First-principles data

Calculations on the (010) surface of InGa4As4Sb (Imm2) (8.3 Å film) with HSE12 yield an electron affinity (EA) of 3.61 eV.